Computed values

compound & symmetry & functional & mass density [g cm⁻³] & mean nearest-neighbour distance [Å] & unit cell dimension a [Å] & c lattice constant [Å] & mean distance d$_{avg}$ of the 8 nearest atoms from the Ir site [Å] \\
\hline
NiCoIrSi$_6$ & P3m1 & DFT (PBEsol) & 6.503 & 2.316 & 3.855 & 9.489 & 2.433 \\